Task: estimate the DFT (PBEsol) result for WAlO4 [C2/m, no. 12] (+2.4% equibiaxial strain in (001)).
Answer: calculated direct gap Eg,dir 1.132 eV

Q: What does r2SCAN-L give for PtPd5 [C2/m, no. 12]?
A: The electronic density of states near the Fermi level (within about 0.2 eV) is 2.160 states/eV per atom.

Q: What does PET-OMat-S (machine-learned potential) give for Ag7Au2Sn3 [P3m1, no. 156]?
A: The V/N is 20.0 Å3/atom.

Task: estimate the r2SCAN+rVV10 result for IrPt2PdSi4 [Pm, no. 6] (-1% equibiaxial strain in (010)).
Answer: electronic density of states near the Fermi level (within about 0.2 eV) 0.218 states/eV per atom

Q: What does rev-vdW-DF2 give for W3MoS8 [Imm2] (at 8 GPa)?
A: The V/N is 16.2 Å3/atom.

Q: What does HSE06 hybrid DFT give for CaAl2 [R-3m, no. 166]?
A: The calculated Eg is 0.00 eV.

Q: What does TASK give for InSbSeTe2 [R3m]?
A: The photon energy at which the absorption coefficient reaches 10 μm⁻¹ is 1.628 eV, the optical reflectivity at a wavelength of 589 nm is 48.93 %, the n at 589 nm is 3.885, the optical constant k at λ = 589 nm is 2.562, the n at 193 nm is 1.133 and the optical constant k at λ = 193 nm is 1.500.

Q: What does MS1 give for Cs2FeF5 [P4/mmm, no. 123]?
A: The maximum spin magnetic moment on a single atom is 4.233 μB.

Q: What does MS1 give for Zr3V [Cmcm]?
A: The electronic density of states near the Fermi level (within about 0.2 eV) is 1.222 states/eV per atom.

Task: estimate the optB88-vdW result for HgS [R3m, no. 160].
Answer: calculated Eg 0.00 eV
In experiments on HgS (red HgS, P3121), the band gap is 2.1 eV.

Q: What does optB86b-vdW give for C12H11Cl3CoN6 [P-1, no. 2] (under 2 GPa pressure)?
A: The maximum spin magnetic moment on a single atom is 2.395 μB.

Q: What does MACE-MPA-0 (machine-learned potential) give for RuNi2Cu3 [Pm, no. 6]?
A: The formation energy from the elements is 0.10 eV/atom.